First-principles data

r2SCAN+U run on CaNiScO4 (space group Pnma) finished: E_form = -2.64 eV per atom